Task: estimate the ωB97M-V//r2SCAN+rVV10 result for HfCl4 adsorbed on a full inhibitor layer of bis(dimethylamino)dimethylsilane (bound by SiMe2(NMe2)2 + H* → SiC4H12N* + C2H7N; 2.0 per nm²), less one molecule per cell, on β-Si3N4(0001) slab carrying 6.0 OH and 6.0 NH surface groups per nm² (in-plane cell area 1.50 nm²) (remark: not checked against measurements; includes a rearrangement of the surface; the slab has a lower form).
Answer: molecular adsorption energy (negative if bound) -1.76 eV